Simulation summary

ZnInGaO$_{4}$ (R3m, rhombohedral), $\mathrm{Ba_{In}}$ center by r²SCAN -> number of unpaired electrons per defect of charge 0 1, number of unpaired electrons per defect of charge -1 0.0
Ge$_{4}$Se$_{3}$S (P$\bar{1}$, triclinic), $\mathrm{Zr_{Ge}}$ center, ordered alloy, 2i site coordinated by 1 S and 2 Se, mean distance 2.53 Å by r²SCAN+rVV10 (remark: a lower state may be missing; the spin is unsure) -> number of unpaired electrons per defect of charge +2 0.0, number of unpaired electrons per defect of charge +1 1, number of unpaired electrons per defect of charge 0 2, m$_{loc}$(Zr), q = +1, PAW-sphere projection 0.54 μB, m$_{loc}$(Zr), q = 0, PAW-sphere projection 0.82 μB
2H-WS2 (P63/mmc), K on W's site by r²SCAN+rVV10 (remark: a lower state may be missing; the spin is unsure) -> number of unpaired electrons per defect of charge -2 1, m$_{loc}$(K), q = -2, PAW-sphere projection 0.03 μB
zircon-type HfSiO$_{4}$, $\mathrm{C_{O}}$ center by r²SCAN (remark: the spin is unsure) -> number of unpaired electrons per defect of charge +6 0.0, number of unpaired electrons per defect of charge +4 0.0, number of unpaired electrons per defect of charge 0 2, number of unpaired electrons per defect of charge -1 1, number of unpaired electrons per defect of charge -2 0.0, m$_{loc}$(C), q = 0, PAW-sphere projection 0.78 μB
β-Si3N4 (P63/m), Re on Si's site by r²SCAN (remark: the spin is unsure) -> number of unpaired electrons per defect of charge +2 1, number of unpaired electrons per defect of charge +1 2, number of unpaired electrons per defect of charge 0 1, number of unpaired electrons per defect of charge -1 0.0, number of unpaired electrons per defect of charge -3 0.0, number of unpaired electrons per defect of charge -4 1
Ta3N5 (Cmcm), Y on Ta's site, on the 4c site with 6 N neighbours at a mean 2.08 Å by r²SCAN -> number of unpaired electrons per defect of charge +4 0.0, number of unpaired electrons per defect of charge +3 1, number of unpaired electrons per defect of charge +2 0.0, number of unpaired electrons per defect of charge +1 1
beta-SiC, $\mathrm{Re_{Si}}$ center by r²SCAN (remark: the spin is unsure) -> number of unpaired electrons per defect of charge +3 0.0, number of unpaired electrons per defect of charge +2 1, number of unpaired electrons per defect of charge +1 2, number of unpaired electrons per defect of charge 0 1, m$_{loc}$(Re), q = +2, PAW-sphere projection 0.78 μB, m$_{loc}$(Re), q = +1, PAW-sphere projection 1.52 μB
GaAl$_{7}$N$_{8}$ (Cm, monoclinic), $\mathrm{Cd_{Ga}}$ center, chemically ordered alloy by r²SCAN -> number of unpaired electrons per defect of charge 0 1, number of unpaired electrons per defect of charge -1 0.0
zinc-blende AlAs (F$\bar{4}$3m, cubic), $\mathrm{Ge_{As}}$ center by r²SCAN (remark: the spin is unsure) -> number of unpaired electrons per defect of charge +1 2, number of unpaired electrons per defect of charge 0 1, number of unpaired electrons per defect of charge -1 0.0, m$_{loc}$(Ge), q = +1, PAW-sphere projection 0.35 μB
monoclinic HfO2 (P21/c), Al on Hf's site by r²SCAN -> number of unpaired electrons per defect of charge +1 0.0, number of unpaired electrons per defect of charge 0 1, number of unpaired electrons per defect of charge -1 0.0
tetragonal perovskite BaTiO$_{3}$, $\mathrm{F_{i}}$ center by r²SCAN (remark: the perfect host is probably unstable at 0 K; the spin is unsure; a lower state may be missing) -> number of unpaired electrons per defect of charge +1 0.0, number of unpaired electrons per defect of charge -1 0.0
rhombohedral Sb2Te3 (R-3m), Mo on Sb's site by r²SCAN+rVV10 (remark: the spin is unsure) -> number of unpaired electrons per defect of charge 0 3, m$_{loc}$(Mo), q = 0, PAW-sphere projection 2.43 μB
zinc-blende InP (F-43m), Ge on P's site by r²SCAN+rVV10 -> number of unpaired electrons per defect of charge 0 1, number of unpaired electrons per defect of charge -1 0.0, m$_{loc}$(Ge), q = 0, PAW-sphere projection 0.13 μB
zinc-blende GaAs (F$\bar{4}$3m, cubic), $\mathrm{Bi_{Ga}}$ center by r²SCAN -> number of unpaired electrons per defect of charge +2 0.0, number of unpaired electrons per defect of charge +1 1, number of unpaired electrons per defect of charge 0 0.0, m$_{loc}$(Bi), q = +1, PAW-sphere projection 0.01 μB
Pb$_{2}$ZrTiO$_{6}$ (R3m, rhombohedral), $\mathrm{Mo_{Zr}}$ center by r²SCAN (remark: the spin is unsure) -> number of unpaired electrons per defect of charge +2 0.0, number of unpaired electrons per defect of charge +1 1, number of unpaired electrons per defect of charge 0 2, number of unpaired electrons per defect of charge -1 3, m$_{loc}$(Mo), q = +1, PAW-sphere projection 0.78 μB, m$_{loc}$(Mo), q = 0, PAW-sphere projection 1.52 μB
zinc-blende GeSi (F$\bar{4}$3m, cubic), $\mathrm{Rh_{Si}}$ center by r²SCAN (remark: the spin is unsure) -> number of unpaired electrons per defect of charge +1 0.0, number of unpaired electrons per defect of charge 0 1, number of unpaired electrons per defect of charge -1 0.0, m$_{loc}$(Rh), q = 0, PAW-sphere projection 0.30 μB
HfZrO$_{4}$ (P2$_{1}$, monoclinic), $\mathrm{Na_{i}}$ center, chemically ordered alloy by r²SCAN (remark: a lower state may be missing) -> number of unpaired electrons per defect of charge +1 0.0, number of unpaired electrons per defect of charge 0 1
InAl7N8 (Cm), Pb on In's site, an ordered alloy by r²SCAN -> number of unpaired electrons per defect of charge +1 0.0, number of unpaired electrons per defect of charge 0 1, number of unpaired electrons per defect of charge -1 0.0, m$_{loc}$(Pb), q = 0, PAW-sphere projection 0.14 μB
B-Ta$_{2}$O$_{5}$ (C2/c, monoclinic), $\mathrm{B_{i}}$ center by r²SCAN (remark: a lower state may be missing) -> number of unpaired electrons per defect of charge +3 0.0, number of unpaired electrons per defect of charge +2 1
2H-MoSe2 (P63/mmc), interstitial Zn by r²SCAN+rVV10 (remark: the spin is unsure; a lower state may be missing) -> number of unpaired electrons per defect of charge +2 0.0, number of unpaired electrons per defect of charge +1 1, number of unpaired electrons per defect of charge 0 0.0, m$_{loc}$(Zn), q = +1, PAW-sphere projection 0.13 μB
C (Fd-3m), Ca on C's site by r²SCAN (remark: the spin is unsure) -> number of unpaired electrons per defect of charge +2 2, number of unpaired electrons per defect of charge +1 1, number of unpaired electrons per defect of charge -1 1, number of unpaired electrons per defect of charge -2 0.0, m$_{loc}$(Ca), q = +2, PAW-sphere projection 0.22 μB, m$_{loc}$(Ca), q = +1, PAW-sphere projection 0.12 μB
polar orthorhombic ZrO$_{2}$, vanadium on the zirconium site by r²SCAN -> number of unpaired electrons per defect of charge +1 0.0, number of unpaired electrons per defect of charge 0 1, number of unpaired electrons per defect of charge -1 2, number of unpaired electrons per defect of charge -2 3, m$_{loc}$(V), q = 0, PAW-sphere projection 1.00 μB, m$_{loc}$(V), q = -1, PAW-sphere projection 1.84 μB
monoclinic As$_{2}$Te$_{3}$, $\mathrm{Si_{As}}$ center, at the 4i position with 6 Te nearest neighbours at 2.87 Å on average by r²SCAN+rVV10 -> number of unpaired electrons per defect of charge +1 0.0, number of unpaired electrons per defect of charge 0 1, number of unpaired electrons per defect of charge -1 0.0, m$_{loc}$(Si), q = 0, PAW-sphere projection 0.10 μB
MgZn7Se8 (F-43m), Ti on Mg's site, an ordered alloy by r²SCAN (remark: the spin is unsure) -> number of unpaired electrons per defect of charge +2 0.0, number of unpaired electrons per defect of charge +1 1, number of unpaired electrons per defect of charge 0 2, m$_{loc}$(Ti), q = +1, PAW-sphere projection 0.92 μB, m$_{loc}$(Ti), q = 0, PAW-sphere projection 1.59 μB